Calculated properties

hexagonal TcRh5 (space group P-6m2, no. 187)
functional: GGA-PBEsol
phonon-limited resistivity at 300 K along the best direction: 9.22 μΩ cm
ratio of the highest to the lowest resistivity by direction: 2.32
phonon-limited resistivity at 77 K by Ziman's formula: 1.36 μΩ cm
rise of the phonon-limited resistivity with temperature at 300 K: 0.37 % per K
Drude lifetime of the electrons at 300 K: 9.1 fs
plasma energy in PBEsol: 6.88 eV

Hg2SnF4 (space group I4/m)
functional: r2SCAN+rVV10
energy of formation: -1.77 eV/atom

behierite (tantalum orthoborate), temperature: 300, grain: 20
functional: GGA-PBEsol
lattice thermal conductivity in its best direction at 300 K by the Boltzmann equation in PBEsol: 52.27 W/(m K)
lattice thermal conductivity in its worst direction at 300 K by the Boltzmann equation in PBEsol: 43.17 W/(m K)
ratio of the best direction's lattice thermal conductivity to the worst's at 300 K by the Boltzmann equation in PBEsol: 1.21
mean lattice thermal conductivity with one isotope of each element at 300 K by the Boltzmann equation in PBEsol: 46.35 W/(m K)
mean width of the phonons, as a share of their frequency, at 300 K by the Boltzmann equation in PBEsol: 0.7 %
share of the lattice thermal conductivity that is tunnelling between modes at 300 K by the Boltzmann equation in PBEsol: 1 %

tetragonal NaGa4 (space group I4/mmm, no. 139)
functional: r²SCAN
net moment: 0.00 μB/atom

tetragonal PbSbTe (space group P4/nmm, no. 129), non-spin-polarized
functional: r2SCAN+rVV10
energy of formation: -0.17 eV/atom

triclinic P4O7 (tetraphosphorus heptaoxide) (space group P1, no. 1)
functional: HSE06
remark: without LO-TO splitting
top optical phonon: 1326 cm-1

CsSb (space group P212121)
functional: r2SCAN+rVV10
energy of formation: -0.62 eV/atom

Hg3TiMoO2F8 (space group P21)
functional: HSE06
computed band gap: 3.26 eV

YGaS2 (space group R-3m)
functional: r2SCAN+rVV10
remark: without LO-TO splitting
top optical phonon: 265 cm-1

YBiV2O8 (space group I-4)
functional: r²SCAN
density: 5.96 g/cm³
energy above competing phases: 15 meV/atom
cohesive energy: 5.90 eV/atom

cubic CsBeNbO4 (space group F-43m, no. 216)
functional: r²SCAN
net moment: 0.00 μB/atom

tetragonal RbLaF4 (space group P4/mmm, no. 123), temperature: 300
functional: Boltzmann equation in PET-MAD, on a structure that the potential relaxed and DFT didn't
mean lattice thermal conductivity at 300 K by the Boltzmann equation in a learned potential: 3.91 W/(m K)
lattice thermal conductivity in its best direction at 300 K by the Boltzmann equation in a learned potential: 4.49 W/(m K)
lattice thermal conductivity in its worst direction at 300 K by the Boltzmann equation in a learned potential: 2.75 W/(m K)
ratio of the best direction's lattice thermal conductivity to the worst's at 300 K by the Boltzmann equation in a learned potential: 1.63
mean lattice thermal conductivity with one isotope of each element at 300 K by the Boltzmann equation in a learned potential: 3.91 W/(m K)
mean width of the phonons, as a share of their frequency, at 300 K by the Boltzmann equation in a learned potential: 4.0 %

rhombohedral Mg2Pd4PbSi (space group R-3m, no. 166)
functional: r²SCAN
energy of formation: -0.55 eV/atom

tetragonal SeBr2Cl2 (space group I-42m, no. 121)
functional: HSE06
computed least direct gap: 3.40 eV

MgIn2Se4 (space group P21/m)
functional: r²SCAN
remark: without LO-TO splitting
top optical phonon: 302 cm-1

tetragonal SrHCl (strontium hydride chloride) (space group P4/nmm, no. 129)
functional: r2SCAN, quasi-harmonic to first order
mean linear thermal expansion at 300 K by r2SCAN: 21.2 10⁻⁶/K
mean Grüneisen parameter at 300 K by r2SCAN: 1.65